Calculated properties

Within LC-ωPBE-D3(BJ)/SMD//B3LYP-D4 with no outer waters, the reaction [Fe(C6H4O2)(H2O)4] + C6H4O2²⁻ ⇌ [Fe(C6H4O2)2]²⁻ + 4 H2O in aqueous solution (ligand, in any protonation state: catecholate) (remark: the same calculation in ωB97M-V/SMD missed its lab check; the method's mean absolute error on like measurements is 10.4 log units) is found to have a log stability constant (log₁₀ K) at 25 °C of 21.7.

Substitutional Co on the Al site in yttrium aluminum garnet (Al5O12Y3) (lattice site of multiplicity 16 and Wyckoff letter a, bonded to 6 O, bond lengths averaging 1.92 Å) was studied in r2SCAN with HSE06 band edges (remark: less sure for a partly filled d or f shell; a charge may not be stable; the carriers may be the host's own; the host's gap may be too narrow; this method missed its lab check), where its (-/2-) charge transition level above the VBM equals 6.14 eV and its (-/2-) charge transition level below the CBM equals 0.11 eV.

Within r2SCAN on HSE06 geometries, the P–P complex (P_N–P_N) in wurtzite GaN [P63mc, No. 186] (charge +1, spin 1/2, about Cs symmetry, nucleus: Ga with 4 N at 1.93 to 1.95 Å, 5.04 Å from the atom with the most spin, mean of 2 alike) (remark: this charge is never the stable one; the isotropic part lacks core polarization; in a test radical the isotropic part was over 25% off the all-electron value) is found to have an isotropic hyperfine parameter a(⁶⁹Ga) of 4.62 MHz and a dipolar hyperfine coupling T(⁶⁹Ga) (A∥ = A_iso + 2T) of 3.09 MHz.

Within TASK, the Fe_Ga defect near the interface of Si3N4 with the polar faces of GaN (distance from interface 1 3.2 Å, within GaN, (0001) Ga-face in contact with Si3N4) (remark: one site in one model) is found to have a thermodynamic charge transition level ε(0/-1) referenced to the GaN valence band maximum of 2.71 eV.

Within HSE06 ΔSCF on r2SCAN+rVV10 geometries, a C atom (bonded to 3 H and N; C-N 1.50 Å; one of 2 alike) of intact adsorbed SiMe2(NMe2)2 on bare monoclinic HfO2(001) (coverage 0.95 per nm²) (remark: its lab check passed, but had no case like this; the surface is metastable, as it has a lower form; a bond of the surface opens) is found to have a C 1s core-level binding energy (CLBE, from the surface's pre-adsorption vacuum level, aligned to one measured peak) of 291.31 eV.

Within r2SCAN+rVV10, the ligand transfer Cl* + H(Me2amd) → Me2amd* + HCl (Me2amd = N,N'-dimethylacetamidinate), which hands Me2amd to a top Co atom (originally bonded to 5 Cl) on CoCl2(10-14) surface (in-plane supercell area: 1.49 nm2) (remark: the product has a lower form) is found to have a new N–Co bond length in the product of 1.97 angstrom.

A Zn atom (bonded to 4 O; to 5 O without the defect; 3.66 Å from the defect) at an O vacancy holding one H (charge +1; as H on metal; the missing O was bonded to 1 In, 2 Ga and 1 Zn; nearest metals Ga at 1.8 Å, In at 2.0 Å, Ga at 2.6 Å, Zn at 3.1 Å and Ga at 3.2 Å) in amorphous In-Ga-Zn oxide (In:Ga:Zn = 3:2:1) was studied in r²SCAN (remark: such values missed their lab check; a learned potential made the glass), where its zinc-67 quadrupolar coupling C_Q equals 16.4 MHz and its quadrupolar asymmetry parameter ηQ equals 0.16.

The As–Cl complex (As_Si–Cl_i) in diamond cubic Si (N↑ − N↓ equivalent to 0 μB at q = +2 and 1 μB at q = +1) was studied in r²SCAN (remark: one charge is never the lowest (negative U); the pair isn't bound at some charges; such barriers missed their lab check, and real ones can be far lower), where its Eb (Marcus), electron capture, q = +2 equals 0.12 eV and its ΔEb for h⁺ capture (Marcus), initial charge state +1 equals 0.03 eV.

the aqueous reaction with reactants S(O)2(OH)(OOH) and Si(OH)(GeH3)3 and products H2SO4 and Si(OH)(GeH3)2(OGeH3) (1 M undissociated species in pure water, implicit solvent only) was studied in r2SCAN-D4/SMD//B3LYP-D4 (remark: checked against only a few measurements), where its ΔG of reaction (25 °C) equals -449.5 kJ mol⁻¹.

AlN, layered hexagonal, buckling suppressed by constraint, Si dopant on 6.25% and compensating V_cation on 2.08% of cation sites (epitaxial constraint: wurtzite-phase (0001), biaxial strain -2%, single quasirandom configuration, Al44Si3N48) was studied in r2SCAN+rVV10, where its volume per cation site equals 18.23 Å³, its c/a lattice parameter ratio equals 1.509 and its in-plane film stress, averaged over the two in-plane directions (tensile > 0) equals -45.3 GPa.

The N–Y complex (N_O–Y_Ge) in α-quartz GeO2 [P3121, No. 152] (charge 0, spin 1, about C1 symmetry, nucleus: O with 1 Ge at 1.70 Å and 1 Y at 2.08 Å, 2.91 Å from the atom with the most spin) was studied in HSE, where its ¹⁷O HFC principal value Aii (lowest in magnitude) equals -2.16 MHz, its ¹⁷O principal hyperfine coupling constant (middle by magnitude) equals -2.17 MHz, its ¹⁷O principal hyperfine coupling constant (largest in magnitude) equals -8.11 MHz and its core correction A1c to the ¹⁷O Fermi-contact hyperfine coupling equals 1.48 MHz.

Vacancy-mediated Y diffusion in Al [Fm-3m, No. 225] (on the Al sublattice, in a pair with one Al vacancy) was studied in r²SCAN (remark: not checked against measurements), where its activation energy for migration in three dimensions equals 0.64 eV, its highest transition-state energy among the impurity hops, referenced to the ground-state impurity–vacancy complex equals 0.44 eV and its solute–vacancy binding energy (positive = attractive) equals 0.22 eV.

Within PBEsol ΔSCF on r2SCAN+rVV10 geometries, a surface Ru atom (bonded to H and 9 Ru, and to C and B of the adsorbate; 0.1 Å above the adsorbate-free surface's top heavy atom; one of 3 alike) beside intact adsorbed BMe3 on bare Ru(0001) slab (adsorption density 0.99 nm⁻²) (remark: its lab check passed, but had no case like this) is found to have a Ru 3d5/2 BE (vs. EF, one-point calibration to experiment) of 279.83 eV and a XPS chemical shift of Ru 3d5/2 from the substrate component of -0.17 eV.

Within r2SCAN+rVV10, wz-GaN:Sr,Zr with 12.5% Sr and 12.5% Zr as percentages of all cation sites (cell relaxed to zero stress, single Ga36Sr6Zr6N48 SQS, all units switched together via the layered hexagonal phase) (remark: this method missed its lab check; real films switch at far lower fields) is found to have an Ec,int from the path's maximum slope, forward direction of 28.4 MV/cm and a theoretical intrinsic coercivity from the steepest slope of the polarization-reversal path, backward of 28.2 MV/cm.

The Si–H complex (Si_La–H_i) in hexagonal La2O3 (charge +2, C1 but nearly Cs symmetry, local vibrational mode: the highest of 7, mainly a stretch of O-H) was studied in r²SCAN (remark: may depend on the cell's size and k-points), where its fractional contribution of the defect's hydrogen atom to the kinetic energy of the mode equals 0.94, its fraction of the mode's kinetic energy on one O atom 0.97 Å from the defect H atom equals 0.06 and its inclination to the c axis of the motion of the hydrogen atom in the defect equals 47 deg.

Within r2SCAN ΔSCF on r2SCAN+rVV10 geometries, a W atom (in Cl3HSW; bonded to 3 Cl and S, and to O of the surface) of the adsorbed product of the step O-WCl4* + H2S → O-WCl3(SH)* + HCl (earlier: WCl5 binds at O-H and loses Cl as HCl) on α-cristobalite SiO2 (101) with silanol number αOH = 4.9 nm⁻² (single silanols) (adsorption density 0.61 nm⁻²) (remark: its lab check passed, but had no case like this; its calibration, in a metal, may not carry over; the product may have lower forms; about the mean of a spin-split line; less sure for a transition metal in a compound) is found to have a W 4f7/2 core-level binding energy (CLBE, from the surface's pre-adsorption vacuum level, aligned to one measured peak) of 41.16 eV.

Within ωB97M-V//ωB97X-D3(BJ), the gas-phase protolysis Pt(CH3)2CpI + HI → Pt(CH3)CpI2 + CH4 (remark: this method missed its lab check on activation energies) is found to have an enthalpy of the singlet transition state for step 2 of 2 relative to the separated reactants at 298 K of 100.7 kJ mol⁻¹.

Within G0W0@ωB97X-D3(BJ)//ωB97X-D3(BJ), gaseous Ga(NHMe) (name: (methylamido)gallium) is found to have a binding energy of occupied level 1 counted down from the HOMO, degenerate levels counted once of 8.7 eV.

Within HSE, substitutional Cu on the Y site in cubic O3Y2 [Ia-3, No. 206] (charge 0, spin 1, on the Y site with 6 O at a mean 2.28 Å, about S6 symmetry, nucleus: Y with 6 O at 2.24 to 2.33 Å, 3.97 Å from the atom with the most spin, mean of 6 alike) is found to have a spin density integrated over the atom's Voronoi cell of 0.003 electrons, a p-orbital spin population in the atom's PAW sphere of 0.003 electrons, a d contribution to the site's PAW-sphere spin magnetisation of 0.001 electrons and a f-electron spin density integrated over the atomic PAW sphere of 0.001 electrons.

Rh migration by the vacancy mechanism in TaN [P-6m2] (on N's site, paired with a vacancy of N) was studied in r²SCAN (remark: this method missed its lab check), where its activation energy of diffusion at a fixed vacancy concentration equals 3.08 eV.

Pd-segregated Cu(111)/wz-AlN(000-1) coincidence interface, N-terminated (lowest-energy site, one solute atom per 0.72 nm², 13:9 surface unit cell match, twist angle 13.9°, AlN strain -2.2% and -2.2%) was studied in r²SCAN (remark: an idealized interface, with no sites tried inside the AlN), where its d_min(Pd-Cu) at the Pd solute equals 2.54 angstrom, its Bader charge on the Pd solute atom equals -0.46 e, its m_Hirshfeld of the Pd solute equals 0.00 μB and its atomic volume of the Pd solute (Voronoi) equals 11.9 Å³.

Within PBEsol ΔSCF on r2SCAN+rVV10 geometries, an O atom (bonded to C, and to 2 Mo of the surface; one of 2 alike) of intact adsorbed dicobalt hexacarbonyl tert-butylacetylene on bare Mo(110) slab (adsorption density 0.65 nm⁻²) (remark: not checked against measurements; partly dissociated, with a bond stretched by over 18%) is found to have a ΔEB(O 1s) + Φ(adsorbate-free surface), relative to gaseous Co2(CO)6(HC≡CtBu), O bonded to C of -3.32 eV.

H interstitial near the interface of SiO2 on the (0001) and (000-1) faces of 4H-SiC, model 3 (4.9 Å from interface 1 into the 4H-SiC, Si-face (0001) 4H-SiC in contact with SiO2, 1×C + 1×Si bonds for Q = +1, 3×Si bonds for Q = -1) was studied in HISS (remark: one site in one model; the same calculation in HSE06 missed its lab check), where its position of the +1/-1 charge transition level relative to the valence-band maximum of 4H-SiC equals 2.19 eV.

Within rev-vdW-DF2//r2SCAN+rVV10, the reaction HfH3* + F* → Hf vacancy + HfH3F(g) at a top Hf atom (originally bonded to 6 F) on amorphous-state HfOF2 (in-plane supercell area: 1.39 nm2) (remark: not checked against measurements; one site of one small amorphous model) is found to have an E_des of the etch product of 3.49 eV.

Within rev-vdW-DF2, an ordered monolayer of the alcohol C10H5F17O (R-OH → RO* + H*, R = 1H,1H,2H,2H-perfluorodecyl, H* on a surface anion) on uncoated beta-Ga2O3(010) (areal density 1.46 nm⁻², 1-molecule supercell) (remark: not checked against measurements; the uncoated surface has a lower, rebuilt form; includes a rearrangement of the surface) is found to have an average reaction energy per adsorbate (uncoated surface and gas as reference, negative = favourable) of -3.10 eV and a SAM formation energy per area vs the unfunctionalized surface and gas-phase precursor (favorable when negative) of -4.5 eV/nm².

Within ωB97M-V//r2SCAN+rVV10, the reaction Cu(NH3)2* + Br* → Cu vacancy + CuBr(NH3)2(g) at a top Cu atom (originally bonded to 3 Br) on CuBr(110) surface (in-plane supercell area: 1.78 nm2) (remark: not checked against measurements; a state is an ion pair, not a neutral adsorbed molecule; the whole slab distorted, so it may not be the real surface) is found to have an E_des of the etch product of 2.19 eV.

Within r2SCAN+rVV10, a shorted capacitor of wurtzite Al0.86Sc0.14N (0001) between N-ended MoN(0001) electrodes (8 cation planes thick, ordered alloy with zigzag chains of the rarer cation, NiAs-type MoN strained to fit the film, abrupt single-domain model, at the interface that the polarization points away from) (remark: not checked against measurements; an electrode reconstructed) is found to have a number of film–electrode N–N contacts per unit area of 8.2 per nm², a shortest contact length between film N and electrode N atoms of 1.40 angstrom, a d_avg for N_film–N_electrode contacts of 1.41 angstrom, an areal number density of film Al to electrode N contacts of 3.3 per nm², a smallest interatomic separation between film-side Al and electrode-side N of 1.98 angstrom and a ⟨d⟩ of Al(film)–N(electrode) contacts of 2.02 angstrom.

Within HSE06 ΔSCF on r2SCAN geometries, a Te vacancy in zinc-blende CdTe [F-43m, No. 216] (charge 0, atom: Cd with 1 Cd at 2.82 Å and 3 Te at 2.99 to 3.14 Å, 2.0 Å from the defect) (remark: such values missed their lab check, which had only other elements) is found to have a Cd 3d core-level shift relative to the perfect crystal of -0.27 eV.

the acid-hydrolysis transition state for the Al-N bond of AlCl2(H2O)-NHAl(OH)2(H2O) (AlN cluster) with H3O⁺ in water (3 further explicit waters, etchant at 1 mol/L, hydrolysis; at this point: Al-N breaks) was studied in ωB97M-V/SMD//B3LYP-D4, where its Wiberg bond order between the central Al and the leaving N equals 0.07, its intrinsic atomic orbital partial charge on the central aluminum atom equals 1.23 e and its IAO partial charge of the leaving nitrogen atom equals -1.10 e.

Within optB86b-vdW on r2SCAN geometries, interstitial V in TiTaN2 [I41/amd] (an ordered alloy) (remark: not checked against measurements) is found to have a heat of solution of V from bulk vanadium of 6.38 eV.

Within DFT-LDA, wurtzite GaN with Li on 4.17% of the cation sites and Ta on 4.17% of the cation sites (stress-free, one quasi-random Ga44Li2Ta2N48 cell) (remark: not checked against measurements) is found to have a longitudinal wave velocity along the c axis at constant electric displacement of 7.62 km s⁻¹.

the Co(CO)3(NO)/(CH3)3CNH2 thermal ALD process for Co on Co(0001) (doses: 10 Pa for 2 s then 100 Pa for 10 s, with 5 s purges) was studied in a mean-field microkinetic model on RPBE//rev-vdW-DF2 (worse than guessing on published processes) (remark: this model missed its lab check; the model has no sink for the precursor's carbon, so any that stays limits growth; no growth of Co; that may be false, as this functional puts deposition too far uphill), where its net Co loading per cycle at T = 100 °C equals 0.00 atoms/nm², its net Co loading per cycle at T = 200 °C equals 0.00 atoms/nm², its net Co loading per cycle at T = 300 °C equals 0.00 atoms/nm² and its net Co loading per cycle at T = 400 °C equals 0.00 atoms/nm².